## Mo/a-Al2O3/Mo junction with (110)-oriented electrodes, model's 48 Mo atoms bonded to 14 Mo in the electrode in a stack
PBEsol on r2SCAN geometries results
remark: atoms' shifts narrowly missed their lab check; one small model of the interface; the stack has a lower, rebuilt form
mean Mo 3d XPS binding-energy shift (initial-state approximation, referenced to the mean line position inside the electrode): -0.02 eV
minimum initial-state Mo 3d binding energy minus the mean value inside the electrode: -0.09 eV
maximum Mo 3d initial-state CLS with respect to the average line position in the electrode interior: 0.03 eV